Computed values

With r²SCAN+U fit to orders, Monte Carlo, we obtain for bismuth nickel manganese oxide (Bi2NiMnO6) (No. 146) a Curie temperature TC by total-energy mapping of 149 K. Experimentally, Bi2NiMnO6 (C2) has a Curie temperature of 140 K (bulk).

Calculations on Mn3VF8 (manganese vanadium fluoride) (No. 162) (transition: Curie) with r²SCAN+U fit to orders, Monte Carlo yield a Curie temperature TC by total-energy mapping of 33 K.

Calculations on Cr2VWO8 (chromium vanadium tungsten oxide) (No. 44) with r²SCAN+U fit to orders, Monte Carlo yield a Curie temperature TC by total-energy mapping of 133 K.

Calculations on spinel CdCr2Se4 (Fd-3m) with r²SCAN fit to orders, Monte Carlo yield a Curie temperature TC by total-energy mapping of 169 K. Experimentally, it has a Curie temperature of 130 K (spinel).